First-principles data

Task: estimate the rev-vdW-DF2//r2SCAN+rVV10 result for the reaction O(surface) + 2 HF(g) → 2 F(surface) + H2O(g) on rearranged F-containing amorphous SiO2 after replacement of 0.7 O/nm² with 2 F each (1.45 nm² supercell) (remark: not checked against measurements; one patch of a glass that a learned potential made).
Answer: mean differential reaction energy over the range from zero to this coverage -1.24 eV

Task: estimate the rev-vdW-DF2 result for the surface reaction CH2CH(ads) + O(ads) → C2H2(ads) + OH(ads) on Mo(111).
Answer: d_TS(C-H), breaking bond 1.47 Å, forming H-O bond distance at the TS 1.27 Å, absolute value of the transition-state imaginary frequency, frozen slab 1525 cm-1, Bader charge on the adsorbate in the transition state (net) -1.73 e and zero-point energy correction to the forward activation energy -0.15 eV

Q: What does optB88-vdW//rev-vdW-DF2 give for CHCHCHCHC adsorbed on the Ir(211) surface (remark: the same calculation in rev-vdW-DF2 missed its lab check)?
A: The ΔE_f [CH4(g)/H2(g) reference] is 3.96 eV.

Task: estimate the r2SCAN+rVV10 result for the reaction O-H* + Hf(NO3)4 → O-Hf(NO3)3* + HNO3 on hydroxylated monoclinic ZrO2 (-111) surface with a bridging OH density of 4.5 nm⁻² (surface cell area 1.33 nm²) (remark: this method missed its lab check on barriers; a higher saddle may lie on the way; a lower path may exist; the saddle may be that of another motion).
Answer: transition-state energy referenced to the reactants at infinite separation -2.05 eV

Q: What does HSE06 on r2SCAN geometries give for an O atom (bonded to 3 In and 1 Ga; to 2 In and 1 Ga without the defect; 2.48 Å from the defect) at an O vacancy (charge +2; the missing O was bonded to 2 In and 1 Ga; nearest metals In at 2.1 Å, Ga at 2.5 Å, In at 2.6 Å, In at 3.2 Å and In at 3.3 Å) in a-In-Ga-O (cation ratio In:Ga = 1:1) (remark: such values missed their lab check; a learned potential made the glass; includes a lasting rearrangement of the glass)?
A: The ¹⁷O QCC (C_Q) is 3.78 MHz.

Q: What does ωB97M-V//ωB97X-D3(BJ) give for the ReH3 + H channel of gas-phase ReH4 dissociation (remark: not checked against measurements; a ground state's spin is unsure)?
A: The BDE at 0 K is 2.84 eV.

Q: What does LDA give for Pca2₁ HfO2 ((111) film, equibiaxial strain -1%, single domain, long axis labelled 1, polarization axis labelled 3 with its sense taken from the fluorite parent) (remark: not checked against measurements)?
A: The elastic tensor component C44 is 99 GPa, the elastic tensor component C55 is 108 GPa and the elastic tensor component C66 is 151 GPa.

Q: What does r2SCAN+rVV10 give for the P21/c polymorph of ZrO2 with an overall cation-site La occupancy of 12.5%, a compensating O-site vacancy fraction of 3.12% and the dopants ordered to fill contiguous cation planes one at a time, perpendicular to the polar polymorph's c axis (unstrained Zr28La4O62 supercell) (remark: not checked against measurements)?
A: The K_VRH is 153 GPa and the shear modulus (Voigt–Reuss–Hill average) is 79 GPa.

Q: What does optB88-vdW//rev-vdW-DF2 give for the (111) surface of ScSi in Cmcm (outer planes as cut: Si/Si/Sc/Sc at depths of 0.0/1.7/1.9/2.5 Å, axes: 4.0 × 9.9 × 3.7 Å) (remark: not checked against measurements)?
A: The surface energy (at mid-range chemical potentials) is 2.24 J m⁻².

Task: estimate the r²SCAN result for an In atom (neighbours O at 2.10, 2.11, 2.16, 2.19 and 2.25 Å; nearest metal Zn at 3.18 Å; 3.46 Å from the defect) at an O vacancy (charge +1; the missing O was bonded to 3 Ga; nearest metals Ga at 1.9 Å, Ga at 1.9 Å, Ga at 2.2 Å, Ga at 2.9 Å and Zn at 3.4 Å) in InGaZnO4 quenched into the amorphous state at 3 K ps⁻¹ (remark: a learned potential made the glass; this form is never the stable one in HSE06).
Answer: s-projected atomic spin population (PAW sphere) -0.001 electrons, p spin population ρ_p inside the atom's PAW sphere -0.001 electrons and d-orbital spin population in the atom's PAW sphere 0.000 electrons

Task: estimate the r2SCAN-D4//PBE0-D3(BJ) result for the gas-phase reaction SiCl4 + HF → SiFCl3 + HCl (remark: not checked against measurements; the barrier from the reactants' complex may be much higher).
Answer: enthalpy of activation, ΔH‡, at T = 298 K for a single step, with separated reactants as the zero of enthalpy 104.3 kJ/mol

Task: estimate the ωB97M-V//ωB97X-D3(BJ) result for the gas-phase DI channel e⁻ + TaCl4(OH) → 2e⁻ + TaCl3(OH)⁺ + Cl (remark: not checked against measurements).
Answer: 0 K thermochemical limit for the reaction 10.53 eV

Task: estimate the detailed balance with unit sticking on rev-vdW-DF2 result for Al(N(CH3)2)2F adsorbed on Al/Ir-terminated IrAl(110) (remark: this method missed its lab check on binding energies).
Answer: desorption rate constant at 200 °C, log10(k/s⁻¹) -11.0, desorption rate constant at 300 °C, log10(k/s⁻¹) -5.6 and desorption rate constant at 400 °C, log10(k/s⁻¹) -1.9

Q: What does HSE06-D3//r2SCAN+rVV10 give for Si2Cl6 on an initially clean (110) surface of InP (molecular adsorption, coverage 0.68 nm⁻²) (remark: the same calculation in r2SCAN+rVV10 missed its lab check; at best metastable, as a reacted form is lower in r2SCAN+rVV10)?
A: The E_slab+ads − E_slab − E_ads,free is -1.56 eV.

Q: What does r2SCAN-D4//ωB97X-D3(BJ) give for the gas-phase dissociative electron attachment e⁻ + Si(CH2SiMe3)(OMe)3 → Si(CH2SiMe3)(OMe)2 + OCH3⁻ (remark: not checked against measurements)?
A: The 0 K thermochemical limit for the reaction is 3.48 eV.

Task: estimate the PBEsol (partly with r2SCAN force constants) + T-matrix and Boltzmann transport result for Sn incorporated on the B sublattice in boron nitride in F-43m (charge state +1, free-carrier scattering neglected, defect concentration 1 × 10²⁰ cm⁻³) (remark: the same calculation in r2SCAN missed its lab check on dopants that give free carriers; the defect's scattering is probably a little low; from a small supercell, whose images affect the defect strongly).
Answer: lattice thermal conductivity κ_L at 300 K including only the force-constant perturbation of the defect 465 W/(m·K)